First-principles data

## tetragonal VTiRh$_{6}$ (space group P4/mmm, no. 123)
DFT-PBEsol results
bulk modulus K: 274 GPa

## V7Ge (space group Pm-3)
DFT-r2SCAN results
bulk modulus K: 194 GPa

## monoclinic Cu$_{2}$SnO$_{2}$ (space group C2/c, no. 15)
PET-MAD-S 1.6 (machine-learned potential) results
bulk modulus K: 74 GPa

## orthorhombic Al$_{3}$P$_{2}$As (space group C222, no. 21)
DFT-PBEsol results
bulk modulus K: 82 GPa

## rhombohedral Mg$_{2}$Cd$_{4}$ZnS$_{7}$ (space group R3m, no. 160)
PET-MAD-S 1.6+D3(BJ) (machine-learned potential) results
bulk modulus K: 63 GPa

## tetragonal CaAgIn$_{5}$ (space group P4/mmm, no. 123)
PET-OMat-S (machine-learned potential) results
bulk modulus K: 37 GPa

## KCaSb (space group P4/nmm)
rVV10 results
bulk modulus K: 20 GPa

## CaPt2B2C (space group I4/mmm)
DFT-PBEsol results
bulk modulus K: 195 GPa

## rhombohedral Mg$_{4}$Cu$_{2}$In (space group R$\bar{3}$m, no. 166)
DFT-PBEsol results
bulk modulus K: 52 GPa

## monoclinic LiHg$_{2}$TlSe$_{2}$S$_{2}$ (space group C2, no. 5)
DFT-PBEsol results
bulk modulus K: 41 GPa

## triclinic AgInGeTeS$_{3}$ (space group P1, no. 1)
DFT-PBEsol results
bulk modulus K: 32 GPa

## HfWGe2Si2 (space group P4mm)
DFT-PBEsol results
bulk modulus K: 165 GPa